- HfW4C5 (space group P-6m2): GGA-PBEsol formation energy -0.20 eV per atom
- Ba3ZrTi2O9 (space group P4/mmm), under +4.5% shear between [100] and [001]: r²SCAN energy relative to the unstrained cell 9.646 meV/atom, shear stress 5.116 GPa
- Hf4P2Se3SCl2, atomically thin sheet: r²SCAN (remark: doubtful) electron affinity 5.02 eV
- ordered Hf0.8Zr0.2Se2, atomically thin sheet: GGA-PBEsol ionization energy 5.47 eV
- WMoGeSi3 (space group Pm), +2% biaxial strain in the (001) plane, other dimensions held: optB88-vdW density of states within about 0.4 eV of the Fermi level 0.158 states/eV per atom
- ordered Zr0.2Ti0.8N (space group I4/m): GGA-PBEsol volume 9.9 Å³ per atom
- Ti3Co3Ge2Si (space group P-62m), (0001) biaxial strain, ε = +1%: MACE-MPA-0 (machine-learned potential) volume 13.6 Å³ per atom
- Na3FeO4 (space group Pmn2_1), +1.6% (001) biaxial strain, out-of-plane dimension fixed: LDA+U largest spin moment on one atom 2.470 μB
- LaYAl2O6 (space group P4/mmm): SevenNet-0 (machine-learned potential) volume 10.7 Å³ per atom
- CdRuPSb (space group R3m): PET-OMAD-S (machine-learned potential) volume 22.4 Å³ per atom
- LiAgAsCl (space group Pmmn): PBE+D4 (remark: doubtful: it includes the strain energy of another functional's geometry) formation energy -0.64 eV per atom
- ordered Ge0.75Sn0.25 (space group P3m1): r²SCAN volume 25.8 Å³ per atom
- LiBiSn2O6 (space group P4/mmm): SevenNet-0+D3(BJ) (machine-learned potential) bulk modulus 159 GPa
- La3TiO6 (space group P-62m): r²SCAN density of states within about 0.2 eV of the Fermi level 0.396 states/eV per atom, spin polarisation near the Fermi level 80.45 %, largest spin moment on one atom 0.579 μB
- ordered In0.75Al0.25P (space group Pmm2): GGA-PBEsol shear modulus (Hill average) 35.15 GPa, Young's modulus (Hill average) 90.57 GPa, Poisson's ratio (Hill average) 0.288, Vickers hardness (empirical estimate) 5.308 GPa, longitudinal speed of sound in a polycrystal 5.254 km/s
- CaZnSeTe (space group P3m1): MACE-MPA-0 (machine-learned potential) shear modulus (Hill average) 7.37 GPa, Young's modulus (Hill average) 20.64 GPa, elastic constant C11 46.69 GPa, elastic constant C12 26.18 GPa, elastic constant C13 28.36 GPa, elastic constant C33 54.51 GPa